| compound | system | method | remark | result |
|---|---|---|---|---|
| amorphous InGaZnO4 of low density (5.53 g/cm³) | Ga atom (with a share of the trapped electrons; neighbours O at 1.80 and 1.89 Å; nearest metal Ga at 2.46 Å; 3.21 Å from the defect) at interstitial H (charge -1; as a hydroxyl; nearest metals Zn at 2.4 Å, Ga at 2.5 Å, In at 2.5 Å, In at 2.8 Å and Ga at 3.2 Å) | HSE06 ΔSCF on r2SCAN geometries | not checked against measurements; a learned potential made the glass; metals trap two of the electrons, and in HSE06 such forms are almost never as stable as charge +1; includes a lasting rearrangement of the glass; without the cell's charged background, about 0.2 eV higher per unit of positive charge | Ga 2p chemical shift in binding energy, referenced to the average of all Ga sites in the defect-free film 0.05 eV |
| α-cristobalite SiO2(101) with 4.9 single silanols per nm² | cell's unreacted O-H bonds (5, held in place) around the step O-H* + Hf(MeCp)2Me(OMe) → O-Hf(MeCp)2(OMe)* + CH4, 1.6 nm² cell | PBEsol Born charges | not checked against measurements; the product may have lower forms; rough, from few k-points | post-reaction IR intensity summed over their stretching modes, with the field perpendicular to the surface 26 km/mol |